DFT results

formula; system; functional; remark; isotropic Si-29 hyperfine coupling of the atom with the most spin (charge state +1) [MHz]
a Si vacancy near the interface of pseudomorphic Si0.75Ge0.25 on Si(001); 3.4 Å into the Si0.75Ge0.25 from interface 1, at a site bonded to 4 Si; HSE06 hybrid DFT; "one site in one model; this method missed its lab check"; -235.8